DFT results

Calculations on the cesium lithium scandium iodide CsLi$_{2}$ScI$_{6}$ (space group R$\bar{3}$) with r²SCAN shifted to the HSE06 gap + SOC yield a n$_{o}$(589 nm) of 1.98 and a RI at 589 nm (along c) of 1.94.